Q: What does optB88-vdW//rev-vdW-DF2 give for the reaction H2O* → OH* + H* on Mo/Si-terminated tetragonal MoSi2(110) (remark: not checked against measurements)?
A: The surface reaction energy ΔE, each adsorbate in its own cell is -0.41 eV.

Task: estimate the HSE06-D3(BJ)//r²SCAN+rVV10 result for the reaction O-H* + SiMe3(OMe) → O-SiMe3* + MeOH (SiMe3(OMe) = methoxytrimethylsilane) on amorphous HfO2 with 6.7 OH per nm² (1.19 nm² cell) (remark: not checked against measurements; one patch of a glass that a learned potential made).
Answer: ΔE_rxn (separated reactants → adsorbed products) -1.20 eV, ΔE, separated reactants → separated products -0.53 eV and ΔE_des (gaseous product) 0.67 eV

Q: What does RPBE//rev-vdW-DF2 give for breakdown of CH3C already adsorbed on copper (111) into CH3* and adsorbed C (remark: not checked against measurements)?
A: The surface reaction energy ΔE, each adsorbate in its own cell is 2.10 eV.

Q: What does rev-vdW-DF2 give for the reaction CH3CH2CH2CH* → CH3CH2CH2C* + H* on Si-terminated ZrSi2(021) (axes c < a < b) (remark: not checked against measurements)?
A: The surface reaction energy ΔE, each adsorbate in its own cell is -0.30 eV.